First-principles data

| Formula | Symmetry | Method | E_surf [J m-2] |
|---|---|---|---|
| (113) NbVMn₆ surface | P4/mmm, tetragonal | r2SCAN | 1.86 |